Simulation summary

Formula & Space group & Theory & Remark & Result & measured \\
\hline
wurtzite-derived magnesium germanium nitride & - & r2SCAN & - & r2SCAN phonon thermal conductivity in the a direction at room temperature from Boltzmann transport theory 62.53 W/m·K; lattice contribution to the thermal conductivity along b at room temperature (Boltzmann transport, r2SCAN meta-GGA) 66.13 W/m·K; lattice thermal conductivity along the c axis at room temperature (BTE, r2SCAN) 67.59 W/m·K; r2SCAN BTE mean free path Λ50 at 50% thermal conductivity accumulation at room temperature 280.7 nm; directionally averaged lattice thermal conductivity κl at room temperature for a monoisotopic composition (Peierls–Boltzmann equation, r2SCAN) 72.28 W/m·K; four-phonon scattering fraction for heat-carrying modes at room temperature from the Boltzmann transport equation with r2SCAN 1.9 % & - \\
BaSr2(PO4)2 & R-3m & Boltzmann equation in the hybrid HSE06 & - & κC/(κP + κC) at room temperature (phonon BTE, HSE06) 29.13 %; lattice thermal conductivity anisotropy ratio κ_max/κ_min at room temperature (BTE, HSE06) 1.03; κL along the lowest-κ direction at room temperature (HSE06, BTE) 1.21 W/m·K; mean relative phonon linewidth at room temperature (BTE, HSE06) 5.93 %; directionally averaged HSE06 κL at room temperature 1.23 W/m·K & - \\
rhombohedral bismuth ferrite & R3c & HSE06 & - & static relative permittivity 37.4 & static permittivity = 40 (300 K, at 9.4 GHz) \\
Fe5Ga3 & Cmmm & r2SCAN & - & B0 145 GPa & - \\
cadmium manganese telluride (Cd2MnTe3) & P3m1 & Boltzmann equation in the hybrid HSE06 & without scattering by spins & lattice thermal conductivity anisotropy ratio κ_max/κ_min at room temperature (BTE, HSE06) 1.16; κL along the lowest-κ direction at room temperature (HSE06, BTE) 5.40 W/m·K; directionally averaged HSE06 κL at room temperature 5.97 W/m·K & - \\
palladium titanium fluoride (PdTiF6) & R-3 & HSE06 & - & calculated electronic band gap 4.09 eV & - \\
gallium aluminum nitride (Ga2AlN3) & Imm2 & r2SCAN & - & density 5.21 g/cc; formation energy ΔEcp relative to the most competing phases 12 meV/atom; atomization energy per atom 4.89 eV atom⁻¹ & - \\
TmTaB4 & P6/mmm & r2SCAN & - & spectral bandwidth of optical hyperbolicity 0.00 eV; C*ab 3; lightness index L* 77.4; a* 1; b* 3; plasma energy (minimum over polarisation directions) 3.75 eV & - \\